First-principles data

epsilon-FeSi, manganese dopant on an iron site, 25% Mn substitution by DFT-r2SCAN (remark: doubtful: the moment doesn't fit the electron count, so bands are partly filled on this k-mesh) → total spin magnetic moment of the cell 5.139 μ_B, maximum site-projected spin moment 2.391 μ_B
trigonal Cd5MgTe6 (P3m1), copper dopant on a cadmium site (site 4 of 5), 1 in every 15 substituted by DFT-PBEsol (remark: doubtful) → total spin magnetic moment of the cell 0.330 μ_B, maximum site-projected spin moment 0.065 μ_B
Ba2ZrRuO6 (P4/mmm), Cs substituting for Ba, 1 in 8 by DFT-r2SCAN (remark: doubtful) → total spin magnetic moment of the cell 10.04 μ_B
KNaLi2Se2 (P4mm), P substituting for Se (site 1 of 2), under +1% of biaxial strain in the (001) plane, 6.25% P by DFT-PBE → total spin magnetic moment of the cell 1 μ_B, maximum site-projected spin moment 0.385 μ_B
InGaS2 (P63mc), Si substituting for Ga, under +1.5% of biaxial strain in the (0001) plane, 12.5% Si by MS2 (remark: doubtful) → total spin magnetic moment of the cell 0.298 μ_B, maximum site-projected spin moment 0.021 μ_B
trigonal MoSe7TeW3 (P3m1), neutral antisite molybdenum on the selenium sublattice (site 5 of 7), periodic cell with 36 atoms by rev-vdW-DF2 → total spin magnetic moment of the cell 1.999 μ_B, maximum site-projected spin moment 1.357 μ_B
orthorhombic O7Sn2Sr3 (Cmcm), niobium dopant on a tin site, 1 in every 4 substituted by BLYP (remark: doubtful) → total spin magnetic moment of the cell 0.000 μ_B, maximum site-projected spin moment 0.000 μ_B
In2Ga3As5 (P1), neutral As interstitial, 30-atom cell by DFT-PBEsol (remark: doubtful: the moment doesn't fit the electron count, so bands are partly filled on this k-mesh) → total spin magnetic moment of the cell 0.779 μ_B, maximum site-projected spin moment 0.188 μ_B
rhombohedral CdGeO6SnZn (R3), aluminum dopant on a tin site, 1 in every 4 substituted by DFT-r2SCAN → total spin magnetic moment of the cell 1 μ_B, maximum site-projected spin moment 0.091 μ_B
monoclinic ordered Sn0.1Si0.9 (Cm), neutral vacancy on the silicon sublattice (site 6 of 9), periodic cell with 30 atoms by DFT (LDA) (remark: doubtful) → total spin magnetic moment of the cell 0.220 μ_B, maximum site-projected spin moment 0.018 μ_B
monoclinic Al2Ga2InN5 (Cm), neutral vacancy on the nitrogen sublattice (next to 3 Ga and 1 In), periodic cell with 30 atoms by DFT-r2SCAN (remark: doubtful: two programs disagree under PBEsol) → total spin magnetic moment of the cell 0.938 μ_B
orthorhombic CrO3 (Ama2), nitrogen dopant on an oxygen site (site 2 of 3), 1 in every 24 substituted by PBE+D3(BJ) → total spin magnetic moment of the cell 1.003 μ_B
trigonal ordered GaSe0.75S0.25 (P3m1), mercury dopant on a gallium site (site 2 of 8), 12.5% Hg substitution by r²SCAN+D3(BJ) (remark: doubtful) → total spin magnetic moment of the cell 0.259 μ_B, maximum site-projected spin moment 0.107 μ_B
GaAlO3, Zn substituting for Ga in a sheet, 1 in 7 by r²SCAN+rVV10 → total spin magnetic moment of the cell 1 μ_B, maximum site-projected spin moment 0.126 μ_B
SrMg2FeH8 (P-3m1), Ga substituting for Mg, 1 in 6 by DFT-PBE (remark: doubtful) → total spin magnetic moment of the cell 0.468 μ_B, maximum site-projected spin moment 0.095 μ_B
hexagonal LiMgP (P-62m), tellurium dopant on a phosphorus site (next to 3 Li and 6 Mg), 11.1% Te substitution by r²SCAN+D3(BJ) (remark: doubtful) → total spin magnetic moment of the cell 0.333 μ_B, maximum site-projected spin moment 0.008 μ_B
LaBiGa2O6 (R3), neutral Ga vacancy (site 2 of 2), 30-atom cell by DFT-PBE (remark: doubtful) → total spin magnetic moment of the cell 0.250 μ_B, maximum site-projected spin moment 0.050 μ_B
zinc-blende AlP (F-43m), neutral aluminum self-interstitial, periodic cell with 32 atoms by DFT-PBEsol (remark: doubtful: the moment doesn't fit the electron count, so bands are partly filled on this k-mesh) → total spin magnetic moment of the cell 0.775 μ_B, maximum site-projected spin moment 0.014 μ_B
tetragonal CoHfNiSi2 (I-4m2), gallium dopant on a silicon site, 1 in every 10 substituted by r²SCAN+rVV10 (remark: doubtful) → total spin magnetic moment of the cell 5.682 μ_B
monoclinic Al6GaP7 (Cm), neutral vacancy on the aluminum sublattice (site 5 of 6), periodic cell with 42 atoms by DFT-r2SCAN → total spin magnetic moment of the cell 3 μ_B, maximum site-projected spin moment 0.331 μ_B
tetragonal BaO3Zr (P4/mmm), neutral vacancy on the barium sublattice, +1.5% biaxial strain in the (001) plane, 30-atom supercell by DFT-PBE → total spin magnetic moment of the cell 1.98 μ_B, maximum site-projected spin moment 0.148 μ_B
monoclinic Cr2F5 (C2/c), manganese dopant on a chromium site (6-fold site), 1 in every 8 substituted by DFT (LDA) → total spin magnetic moment of the cell 29 μ_B, maximum site-projected spin moment 3.866 μ_B
rhombohedral ordered Cd0.5Zn0.5O (R3m), neutral vacancy on the zinc sublattice, periodic cell with 28 atoms by PBE+D3 (remark: doubtful: the moment doesn't fit the electron count, so bands are partly filled on this k-mesh) → total spin magnetic moment of the cell 1.516 μ_B, maximum site-projected spin moment 0.176 μ_B
rhombohedral B6N5P (R3), neutral antisite boron on the phosphorus sublattice, periodic cell with 48 atoms by DFT-PBEsol → total spin magnetic moment of the cell 1.998 μ_B, maximum site-projected spin moment 0.475 μ_B
orthorhombic F8MgMn3 (Immm), neutral interstitial oxygen atom, periodic cell with 24 atoms by DFT-PBE → total spin magnetic moment of the cell 9.999 μ_B
orthorhombic Ge2N2O (Cmc2_1), hydrogen dopant on an oxygen site, 25% H substitution by DFT-PBEsol → total spin magnetic moment of the cell 0.938 μ_B, maximum site-projected spin moment 0.195 μ_B
R-phase BiFeO3, neutral vacancy on the bismuth sublattice, periodic cell with 30 atoms by DFT-PBE → total spin magnetic moment of the cell 1 μ_B, maximum site-projected spin moment 3.437 μ_B
trigonal PtSSe (P3m1), neutral interstitial fluorine atom, periodic cell with 24 atoms by DFT-HSE06 (remark: doubtful) → total spin magnetic moment of the cell 0.499 μ_B, maximum site-projected spin moment 0.043 μ_B
Ru4Pb3Si (R3), neutral Si vacancy, 32-atom cell by DFT-PBEsol (remark: doubtful: the moment doesn't fit the electron count, so bands are partly filled on this k-mesh) → total spin magnetic moment of the cell 0.777 μ_B, maximum site-projected spin moment 0.087 μ_B
6H-CSi (P6_3mc), phosphorus dopant on a silicon site (site 3 of 3), 4.17% P substitution by PBEsol+D3(BJ) (remark: doubtful) → total spin magnetic moment of the cell 0.000 μ_B, maximum site-projected spin moment 0.000 μ_B
tetragonal Mg2O4Zr (I-42d), nitrogen dopant on an oxygen site, 6.25% N substitution by DFT-PBEsol → total spin magnetic moment of the cell 1 μ_B, maximum site-projected spin moment 0.589 μ_B
tetragonal ClOY (P4/nmm), strontium dopant on an yttrium site, 1 in every 8 substituted by DFT (LDA) (remark: doubtful: the moment doesn't fit the electron count, so bands are partly filled on this k-mesh) → total spin magnetic moment of the cell 0.612 μ_B, maximum site-projected spin moment 0.070 μ_B